First-principles data

* ZnMg$_{3}$S$_{4}$ (space group R$\bar{3}$m, no. 166): r2SCAN+D3(BJ) calculated band gap 2.33 eV
* AuRaSeF (space group P4/nmm, no. 129), (110) in-plane biaxial strain of -1.5%: PET-MAD-S 1.6 (machine-learned potential) volume 24.1 Å³ per atom
* AlZn$_{2}$AgS$_{4}$ (space group I$\bar{4}$2m, no. 121): DFT-HSE06 calculated band gap 3.06 eV
* NbGe (space group P6$_{3}$/mmc, no. 194), in the unit cell of HfGe: rSCAN density of states within about 0.2 eV of the Fermi level 0.996 states/eV per atom, mean Fermi velocity 4.186 10⁵ m/s
* Hf2WSn3 (space group R-3m): PET-OMAD-S (machine-learned potential) (remark: without LO-TO splitting) top optical phonon 297 cm⁻¹
* Al$_{3}$Sc$_{2}$YN$_{6}$ (space group P$\bar{3}$m1, no. 164): PET-OMat-S (machine-learned potential) bulk modulus 204 GPa
* ordered MoTe$_{0.25}$S$_{0.25}$Se$_{1.5}$ (space group Cm): HSE06+D3(BJ) (remark: doubtful: the k-points may have missed a band edge, or a crossing of bands) calculated band gap 1.08 eV
* CdBa$_{3}$N$_{2}$O (space group P4/mmm, no. 123): DFT-PBEsol (remark: doubtful: the gap is so narrow that the bands may be inverted) mean electron mass 0.46 electron masses
* Hg2Zn2Se3Te (space group Cm): DFT-r2SCAN calculated smallest direct gap 0.230 eV
* Sn$_{2}$CdZnP$_{3}$Sb (space group P1, no. 1): DFT-r2SCAN density 5.015 g/cm³, mean distance to the nearest neighbour 2.483 Å, lattice constant a 5.927 Å, lattice constant b 5.960 Å, lattice constant c 7.208 Å, mean distance from the Cd site to its 4 nearest neighbours 2.624 Å
* OsThH$_{6}$ (space group R$\bar{3}$m, no. 166), pressure: 6 GPa: mBJ+SOC calculated smallest direct gap 2.759 eV
* CdAu$_{2}$SiSeS$_{2}$Te (space group Cm, no. 8): v2-sregTM calculated band gap 0.45 eV
* TaScC$_{2}$ (space group R3m, no. 160): DFT-HSE06 (remark: doubtful: it includes the strain energy of another functional's geometry) energy of formation -0.41 eV per atom
* Pd$_{6}$NbMg (space group P4/mmm, no. 123): DFT-PBEsol density of states within about 0.2 eV of the Fermi level 0.446 states/eV per atom, shear modulus (Hill average) 81.48 GPa, Young's modulus (Hill average) 212.5 GPa, elastic constant C11 255.3 GPa, elastic constant C12 148.6 GPa, elastic constant C13 144.6 GPa
* Zn$_{4}$MgS$_{5}$ (space group R3m, no. 160): DFT-PBEsol calculated smallest direct gap 2.156 eV
* M-type TaYO$_{4}$, +1% axial strain in the [100] direction: PET-OMAD-S (machine-learned potential) lowest optical phonon at the zone centre (negative if imaginary) 110.9 cm⁻¹